Calculations on LaRh2As2 (space group P4/nmm) (-0.75% biaxial strain in the (001) plane) with vdW-DF yield a density of states within about 0.2 eV of the Fermi energy of 0.782 states/eV per atom, a strain energy of 0.552 meV per atom and an average in-plane stress (tensile positive) of -0.820 GPa.
Calculations on ZrSi2CGe2 (space group P3m1) with PBE yield a density of states within about 0.2 eV of the Fermi energy of 0.464 states/eV per atom.
With LDA, we obtain for TiHfSi (space group P63/mmc) (remark: doubtful) a density of states within about 0.2 eV of the Fermi energy of 0.372 states/eV per atom.
With LDA (VWN), we obtain for CoFePtNi (space group Pmmm) a density of states within about 0.2 eV of the Fermi energy of 0.776 states/eV per atom, a spin polarization around the Fermi energy of -49.96 % and a maximum atom-resolved spin moment of 2.853 μ_B.
With PBEsol+D3, we obtain for CuCdInO3 (space group P3m1) (at 20 GPa) a density of states within about 0.2 eV of the Fermi energy of 0.294 states/eV per atom.
Calculations on WRu (space group P4/mmm) with LDA yield a density of states within about 0.2 eV of the Fermi energy of 0.949 states/eV per atom and a ⟨vF⟩ of 6.274 10⁵ m/s.
With r2SCAN, we obtain for TaCrMoC3 (space group P3m1) (biaxially strained by +2% in the (0001) plane) a density of states within about 0.2 eV of the Fermi energy of 0.452 states/eV per atom, a spin polarization around the Fermi energy of 13.85 % and a maximum atom-resolved spin moment of 2.049 μ_B.
With optB86b-vdW, we obtain for PdNi3Si2 (space group P-3m1) (at 4.5 GPa) a density of states within about 0.2 eV of the Fermi energy of 0.536 states/eV per atom.
With r2SCAN, we obtain for InAuO (space group Cmme) a density of states within about 0.2 eV of the Fermi energy of 0.070 states/eV per atom.
With PW91, we obtain for Sr2NbTiO6 (space group P4/mmm) a density of states within about 0.2 eV of the Fermi energy of 0.200 states/eV per atom.
Calculations on Nb3WC2 (space group Cm) (+0.5% uniaxial strain along [001]) with r2SCAN yield a density of states within about 0.2 eV of the Fermi energy of 0.391 states/eV per atom, a strain energy of 0.368 meV per atom and a tension-positive uniaxial stress of 1.861 GPa.
With r2SCAN, we obtain for SrPtSb (space group P-6m2) (at the lattice parameters of BaPtSb) (remark: doubtful: the k-mesh, or the interpolation on it, may be too coarse) a density of states within about 0.2 eV of the Fermi energy of 0.513 states/eV per atom and a ⟨vF⟩ of 5.817 10⁵ m/s.